Simulation summary

r²SCAN predicts that BaCa₂Zn₂CdIn (R3m, rhombohedral) has a bulk modulus of 30 GPa.
PET-OMat-S (machine-learned potential) gives LiTaPtZn (F-43m) a bulk modulus of 159 GPa.
PET-MAD-S 1.6 (machine-learned potential) gives SrPbCu₂As₂ (P3̄m1, trigonal) a bulk modulus of 60 GPa.
MACE-MPA-0 (machine-learned potential) gives Ni₄AgGa (Cmmm, orthorhombic) a bulk modulus of 159 GPa.
GGA-PBEsol gives CsCl-type LaIn a bulk modulus of 54 GPa.
MACE-MPA-0 (machine-learned potential) gives Na₄AlGa₃O₈ (P1, triclinic) a bulk modulus of 75 GPa.
PET-MAD-S 1.6 (machine-learned potential) predicts that AlIn₅P₆ (P31m, trigonal) has a bulk modulus of 67 GPa.
GGA-PBEsol predicts that Nb₂Ni (Fmmm, orthorhombic) (constrained to the Nb₂Pd lattice) has a bulk modulus of 137 GPa.